Computed values

Calculations on Bi substituting for Te (site 1 of 2) in CsRbAg2ZrTe4 [P2] (1 in 16) with DFT (LDA) (remark: doubtful: it includes the strain energy of another functional's geometry) yield a substitution energy of 1.88 eV.
With DFT-HSE06, we obtain for the In4PAs3 (100) surface [Pmn2_1] (d_slab = 4.3 Å) a calculated band gap of 2.26 eV.
With MACE-MPA-0 (machine-learned potential), we obtain for TaNb3Ti2C6 [C2/m] a bulk modulus of 314 GPa.
With rev-vdW-DF2, we obtain for InSbSe [Pm] a hole mass (harmonic mean over directions) of 0.568 m_e.
Calculations on Cl substituting for Se (4-fold site) in Ti3Se4 [P63/m] (1 in 16) with DFT-r2SCAN yield a density of states within about 0.4 eV of the Fermi level of 0.614 states/eV per atom.
With DFT-r2SCAN, we obtain for SrZnSb2 [P4/nmm] a lattice constant a of 4.396 Å and a lattice constant c of 11.59 Å.
With DFT-PBEsol, we obtain for the BaAuO2 (11-20) surface [P6_3/mmc] (d_slab = 10.5 Å) (remark: doubtful: a missing or small moment may come from starting with too little spin, or none) a calculated band gap of 0.00 eV.
Calculations on Ca substituting for Sr (Ca(Sr)) (3-fold site) in Sr5As3 [P6_3/mcm] (1/20 substitution) with v2-sregTM yield a density of states within about 0.4 eV of the Fermi level of 0.261 states/eV per atom.
Calculations on neutral antisite Sc on the Pd sublattice (Sc(Pd)) (site 3 of 3) in Ba2ScPd4Sn3 [P-4m2] (30-atom supercell, elemental reference states) with DFT-r2SCAN yield a defect formation energy of 2.09 eV.
Calculations on the NbIr4Al5 (101) surface [P4/mmm] (d_slab = 8.7 Å) with MS-B86bl yield a work function of 4.16 eV.
Calculations on the (001) surface of GeO2 [C2/m] (6.0 Å film) with DFT-PBEsol yield an electron affinity of 5.62 eV.
With BEEF-vdW, we obtain for half-Heusler TiRhSb [F-43m] a volume of 19.4 Å³ per atom.